CaInPbPd [Cmc2₁] by r2SCAN => bulk modulus 60 GPa
ORe₂Ti₄ [Fd3̄m], (210) facet by r2SCAN => surface energy 2.52 J/m2
Cs₂H₃N [Pnna] by HSE06 => volume 24.0 Å³/atom
H₃La₃N₄ [P2/m] by r2SCAN => calculated band gap 1.16 eV